Simulation summary

formula & system & method & donor transition level below the conduction band minimum [eV] & deepest defect level measured from the nearest band edge [eV] \\
\hline
wurtzite-derived beryllium silicon nitride & Cu interstitial & r²SCAN, against HSE06's band edges & 1.01 & 1.06 \\